Within r2SCAN meta-GGA, Ga on As's site next to interstitial H in zinc-blende GaAs in F-43m (charge -1) (remark: such values missed their lab check; one k-point can split like atoms by about 0.3 eV) is found to have a mean initial-state As 3d binding energy shift of 2 atoms at 3.6 Å from the defect centre, relative to the pristine crystal of -0.19 eV, a mean initial-state As 3d binding energy shift of 2 atoms at 3.7 Å from the defect centre, relative to the pristine crystal of -0.30 eV, an initial-state chemical shift of the arsenic 3d binding energy for one atom 3.9 Å from the centre of the defect, referenced to the perfect lattice of -0.07 eV, an initial-state chemical shift of the arsenic 3d binding energy for one atom 4.3 Å from the centre of the defect, referenced to the perfect lattice of -0.36 eV and a mean initial-state As 3d binding energy shift of 2 atoms at 4.5 Å from the defect centre, relative to the pristine crystal of -0.32 eV.